Crystal & System & Theory & Remark & Result \\
\hline
lone Bi adatom at a step of Nb(110) whose edge runs along a close-packed row & - & transition-state theory on PBEsol & the same calculation in r2SCAN+rVV10 missed its lab check on barriers & single-path rate of adatom descent at the step via the hopping mechanism at 25 °C 4.5e-05 s⁻¹; single-path rate of adatom descent at the step via the hopping mechanism at 100 °C 0.092 s⁻¹; single-path rate of adatom descent at the step via the hopping mechanism at 250 °C 560 s⁻¹; single-path rate of adatom descent at the step via the hopping mechanism at 400 °C 69000 s⁻¹ \\
α-cristobalite SiO$_{2}$(101) surface with 4.9 single silanol groups per nm² & band of the Hf-N stretch of N bonded to two C and Hf (mixed with the rock of CH3 bonded to N; symmetric N-C stretch of CH3 bonded to N; one mode per cell) at the reacting site after the step O-Hf(C5H5)(NMe2)2* → O-HfH(C5H5)(NMe2)* + MeN=CH2 (earlier: HfCp(NMe2)3 binds at O-H and loses NMe2 as HNMe2), cell area 1.6 nm² & DFT-PBEsol & the product may have lower forms & mean internuclear distance r of the bonds taking part in the stretch 2.000 angstrom \\